We ran HSE06-D3(BJ)//r2SCAN+rVV10 on the reaction Sc* + 3 HCOOH(g) → Sc vacancy holding 3 H + Sc(HCOO)3(g) at a top Sc atom (originally bonded to 5 O) on bare bixbyite Sc2O3(111) (1.67 nm² cell) (remark: r2SCAN+rVV10 missed its lab check on which materials etch; the last uptake includes an O atom's return to its site) and found that its overall reaction energy, normalized per atom removed is -0.30 eV.
When the reaction Al* + 3 F* + 3 Hhfac(g) → Al vacancy + Al(hfac)3(g) + 3 HF(g) at a top Al atom (originally bonded to 5 F) on α-AlF3(01-12), five-coordinated site (in-plane supercell area: 1.92 nm2) is calculated with RPBE//r2SCAN+rVV10 (remark: r2SCAN+rVV10 missed its lab check on which materials etch), the overall reaction energy, normalized per atom removed is 2.78 eV.
We ran HSE06-D3(BJ)//r2SCAN+rVV10 on the reaction Al* + 3 F* + 3 H2(g) → Al vacancy + AlH3(g) + 3 HF(g) at a top Al atom (originally bonded to 3 F and 3 O) on surface-fluorinated α-Al2O3(0001), 10.2 F nm⁻² (surface: rebuilt, cell area: 1.37 nm²) (remark: r2SCAN+rVV10 missed its lab check on which materials etch; the starting site has a lower form; the surface has many rebuilt forms, and lower ones may exist) and found that its overall reaction energy, normalized per atom removed is 9.35 eV.
When the reaction Sn* + 4 CH3OH(g) → Sn vacancy holding 4 H + Sn(OCH3)4(g) at a top Sn atom (originally bonded to 5 O) on bare (110) surface of rutile SnO2 (in-plane supercell area: 1.29 nm2) is calculated with r2SCAN+rVV10 (remark: this method missed its lab check on which materials etch; sensitive to the slab's thickness), the overall reaction energy, normalized per atom removed is -0.37 eV.
When the reaction Zr* + 4 F* + CO(g) → Zr vacancy + ZrF4(CO)(g) at a top Zr atom (originally bonded to already come out onto the surface, 6.4 Å from its site, and has 6 F) on fluorinated monoclinic ZrO2(-111), with 18.0 F per nm² (in a rebuilt form of the surface, 1.33 nm² cell) is calculated with ωB97M-V//r2SCAN+rVV10 (remark: not checked against measurements; the surface has many rebuilt forms, and lower ones may exist; the surface is metastable, as it has a lower form), the overall reaction energy, normalized per atom removed is 2.24 eV.
When the reaction In* + 3 F* + H(Me2amd)(g) → In vacancy + InF2(Me2amd)(g) + HF(g) (Me2amd = N,N'-dimethylacetamidinate) at a top In atom (originally bonded to 3 O and 3 F) on fluorinated (111) surface of cubic bixbyite In2O3, 3.4 F atoms/nm² (in-plane supercell area: 1.78 nm2) is calculated with rev-vdW-DF2//r2SCAN+rVV10 (remark: r2SCAN+rVV10 missed its lab check on which materials etch), the overall reaction energy, normalized per atom removed is 4.83 eV.
When the reaction Zn* + 2 Cl* + H(Me2amd)(g) → Zn vacancy + ZnCl(Me2amd)(g) + HCl(g) (Me2amd = N,N'-dimethylacetamidinate) at a top Zn atom (originally bonded to 4 Cl) on δ-ZnCl2(100) surface (in-plane supercell area: 1.82 nm2) is calculated with ωB97M-V//r2SCAN+rVV10 (remark: r2SCAN+rVV10 missed its lab check on which materials etch), the overall reaction energy, normalized per atom removed is 3.04 eV.
We ran r2SCAN+rVV10 on the reaction La* + 3 F* + 2 NMe3(g) → La vacancy + LaF3(NMe3)2(g) at a top La atom (originally bonded to 9 F) on LaF3 (0001) (in-plane supercell area: 1.33 nm2) (remark: not checked against measurements) and found that its overall reaction energy, normalized per atom removed is 4.22 eV.
When the reaction Ti* + 4 HCOOH(g) → Ti vacancy holding 4 H + Ti(HCOO)4(g) at a top Ti atom (originally bonded to 5 O) on bare (110) surface of rutile TiO2 (in-plane supercell area: 1.15 nm2) is calculated with RPBE//r2SCAN+rVV10 (remark: r2SCAN+rVV10 missed its lab check on which materials etch; sensitive to the slab's thickness), the overall reaction energy, normalized per atom removed is 0.22 eV.
When the etch reaction NiCl2(s) + 2 HNMe2(g) → Ni(NMe2)2(g) + 2 HCl(g) of bulk NiCl2 (R-3m) is calculated with ωB97M-V//r2SCAN+rVV10 (remark: only r2SCAN+rVV10 has a lab check's verdict; its electronic state is in doubt), the overall reaction energy, normalized per atom removed is 4.76 eV.
We ran RPBE//r2SCAN+rVV10 on the reaction Zr* + 4 F* + 2 HCl(g) → Zr vacancy + ZrF2Cl2(g) + 2 HF(g) at a top Zr atom (originally bonded to 6 F) on β-ZrF4(100) (1.54 nm² cell) (remark: r2SCAN+rVV10 missed its lab check on which materials etch) and found that its overall reaction energy, normalized per atom removed is 1.13 eV.
When the reaction Hf* + 4 Cl* + 3 C2H6(g) → Hf vacancy + HfCl(C2H5)3(g) + 3 HCl(g) at a top Hf atom (originally bonded to 4 O and 3 Cl) on chlorinated (-111) facet of m-HfO2 carrying 9.2 Cl per square nanometre (in-plane supercell area: 1.31 nm2) is calculated with rev-vdW-DF2//r2SCAN+rVV10 (remark: r2SCAN+rVV10 missed its lab check on which materials etch; includes the strain of a crowded layer; may include a rearrangement of the surface), the overall reaction energy, normalized per atom removed is 7.43 eV.
When the reaction Hf* + 4 F* + PMe3(g) → Hf vacancy + HfF4(PMe3)(g) at a top Hf atom (originally bonded to 6 F) on HfF4 (100) (in-plane supercell area: 1.52 nm2) is calculated with RPBE//r2SCAN+rVV10 (remark: not checked against measurements), the overall reaction energy, normalized per atom removed is 0.23 eV.
When the reaction Co* + 2 CH3COOH(g) → Co(CH3COO)2(g) + H2(g) at the added Co atom (originally bonded to 3 Co) on adatom-bearing Co(0001) (in-plane supercell area: 1.31 nm2) is calculated with rev-vdW-DF2//r2SCAN+rVV10 (remark: not checked against measurements; another spin state is close in energy), the overall reaction energy, normalized per atom removed is 0.84 eV.
We ran RPBE//r2SCAN+rVV10 on the etch reaction ZrF4(s) + NH3(g) → ZrF3(NH2)(g) + HF(g) of bulk ZrF4 (C2/c) (remark: only r2SCAN+rVV10 has a lab check's verdict) and found that its overall reaction energy, normalized per atom removed is 1.63 eV.
We ran r2SCAN+rVV10 on the reaction Zn* + 2 F* + HI(g) → Zn vacancy + ZnFI(g) + HF(g) at a top Zn atom (originally bonded to 4 F and 1 O) on fluorinated (10-10) facet of wurtzite-phase ZnO carrying 11.9 F per square nanometre (in-plane supercell area: 1.34 nm2) (remark: this method missed its lab check on which materials etch; the surface is metastable, as it has a lower form) and found that its overall reaction energy, normalized per atom removed is 1.82 eV.